| crystal | symmetry | theory | result | lab value |
|---|---|---|---|---|
| LiMnPdAs | Cmme | DFT-r2SCAN | theoretical density 7.02 g/cm³; E_coh per atom 3.41 eV/atom; density of states at the Fermi level 0.05 per eV per atom | - |
| La3O3TeI | P4/nmm | r²SCAN+rVV10 | theoretical density 6.31 g/cm³; E_hull (compound itself excluded from the hull) 0 meV/atom; E_coh per atom 6.40 eV/atom | - |
| RbCrF4 | C2/c | r²SCAN+U | theoretical density 4.00 g/cm³ | - |
| GdBO3 | P2_1/m | r²SCAN+rVV10 | theoretical density 6.30 g/cm³; E_hull (compound itself excluded from the hull) 54 meV/atom; E_coh per atom 7.14 eV/atom | - |
| NaCu3O4 | Pm-3n | DFT-r2SCAN | theoretical density 5.84 g/cm³; E_hull (compound itself excluded from the hull) 32 meV/atom; E_coh per atom 3.94 eV/atom; density of states at the Fermi level 0.29 per eV per atom | - |
| MgCoGe | P4/nmm | DFT-r2SCAN | theoretical density 5.69 g/cm³; E_coh per atom 3.65 eV/atom; density of states at the Fermi level 0.412 per eV per atom | - |
| CIPS (CuInP2S6) | - | DFT-r2SCAN | theoretical density 3.26 g/cm³; E_hull (compound itself excluded from the hull) 0 meV/atom; E_coh per atom 3.53 eV/atom | - |
| ScTeI | Pmmn | r²SCAN+D4 | theoretical density 4.85 g/cm³; E_hull (compound itself excluded from the hull) 5 meV/atom | - |
| PrNiGe2 | Cmcm | DFT-PBE | theoretical density 7.46 g/cm³; E_hull (compound itself excluded from the hull) -33 meV/atom; density of states at the Fermi level 0.48 per eV per atom | - |
| Be4UN4 | I4/m | DFT-r2SCAN | theoretical density 7.19 g/cm³; E_hull (compound itself excluded from the hull) 114 meV/atom; E_coh per atom 5.63 eV/atom | - |
| CuAlS2 | Cmmm | DFT-r2SCAN | theoretical density 3.32 g/cm³; E_hull (compound itself excluded from the hull) 63 meV/atom; E_coh per atom 4.26 eV/atom | CuAlS2 (chalcopyrite, I-42d): density 3.47 g/cm³ |
| K2Fe3O6 | P-1 | r²SCAN+U | theoretical density 3.89 g/cm³ | - |
| Sc2NiH9 | Immm | DFT-r2SCAN | theoretical density 3.41 g/cm³; E_hull (compound itself excluded from the hull) 332 meV/atom; E_coh per atom 2.90 eV/atom; density of states at the Fermi level 0.17 per eV per atom | - |
| LiYCdTe3 | R3m | r²SCAN+rVV10 | theoretical density 5.04 g/cm³; E_hull (compound itself excluded from the hull) 43 meV/atom; E_coh per atom 3.62 eV/atom | - |
| YAu3 | Pmmn | DFT-r2SCAN | theoretical density 14.24 g/cm³; E_hull (compound itself excluded from the hull) -27 meV/atom; E_coh per atom 4.36 eV/atom; density of states at the Fermi level 0.32 per eV per atom | - |
| LaCuIn | P-62m | DFT-r2SCAN | theoretical density 7.47 g/cm³; E_coh per atom 3.87 eV/atom; density of states at the Fermi level 0.55 per eV per atom | - |
| CdPoO3 | Cc | r²SCAN+rVV10 | theoretical density 8.30 g/cm³; E_coh per atom 3.67 eV/atom | - |
| NbI4 | Cc | DFT-r2SCAN | theoretical density 5.25 g/cm³; E_hull (compound itself excluded from the hull) 51 meV/atom; E_coh per atom 2.83 eV/atom | NbI4 (orthorhombic, Cmc21): density 5.6 g/cm³ (298 K) |
| CaTe2 | Pa-3 | DFT-r2SCAN | theoretical density 4.51 g/cm³; E_hull (compound itself excluded from the hull) 71 meV/atom; E_coh per atom 3.42 eV/atom | - |
| CaNiSi | Pnma | DFT-r2SCAN | theoretical density 4.15 g/cm³; E_coh per atom 4.31 eV/atom; density of states at the Fermi level 0.58 per eV per atom | - |
| Na2MoTcO6 | P-1 | DFT-r2SCAN | theoretical density 4.97 g/cm³; E_coh per atom 5.13 eV/atom; density of states at the Fermi level 0.112 per eV per atom | - |
| Nb2SeI6 | P-1 | r²SCAN+rVV10 | theoretical density 5.32 g/cm³; E_hull (compound itself excluded from the hull) 22 meV/atom; E_coh per atom 3.41 eV/atom | - |
| CaSnN2 | R-3m | r²SCAN+rVV10 | theoretical density 5.98 g/cm³; E_hull (compound itself excluded from the hull) -129 meV/atom; E_coh per atom 4.52 eV/atom | - |
| Li3Tc2O8 | R-3m | DFT-PBE | theoretical density 3.54 g/cm³; E_hull (compound itself excluded from the hull) 96 meV/atom; E_coh per atom 5.02 eV/atom; density of states at the Fermi level 0.47 per eV per atom | - |